DFT results

Q: What does AM05 give for Ti4PdPtNi2Si4 (space group Pm, #6)?
A: The mh* (harmonic average over directions) is 1.247 m0.

Q: What does mBEEF give for MgBe3S3Se (space group Pmm2, #25)?
A: The mh* (harmonic average over directions) is 0.671 m0.

Task: estimate the BEEF-vdW result for scheelite-type CaMoO4 (+1.6% biaxial strain in (100), no Poisson relaxation).
Answer: mh* (harmonic average over directions) 2.534 m0, energy difference ΔE with respect to the unstrained lattice 2.709 meV per atom and mean in-plane stress (negative in compression) 2.299 GPa

Q: What does DFT (r2SCAN) give for KTlAu2I4 (space group I222, #23) (under biaxial strain of -1.2% in the (010) plane)?
A: The mh* (harmonic average over directions) is 2.351 m0, the energy difference ΔE with respect to the unstrained lattice is 0.607 meV per atom and the mean in-plane stress (negative in compression) is -0.191 GPa.

Q: What does r²SCAN+D3(BJ) give for In2Ga4TeS3Se2 (space group Cm) (+3% shear strain between [010] and [001])?
A: The mh* (harmonic average over directions) is 0.822 m0, the energy difference ΔE with respect to the unstrained lattice is 0.717 meV per atom and the shear stress σs is 0.309 GPa.

Q: What does HSE06+D3(BJ) give for C8H7BrO2 (space group P-1, #2) (remark: doubtful)?
A: The mh* (harmonic average over directions) is 3.564 m0.

Q: What does DFT (PBEsol) give for Mg2PbS3 (space group P-3m1)?
A: The mh* (harmonic average over directions) is 0.396 m0.

Task: estimate the WC result for La2YIn3S6 (space group C2/m) (+0.75% biaxial strain in the (010) plane).
Answer: mh* (harmonic average over directions) 0.350 m0